DFT results

crystal; space group; functional; remark; formation energy [eV/atom]
SiTiN; Pmn21; DFT (LDA); doubtful: it includes the strain energy of another functional's geometry; -0.90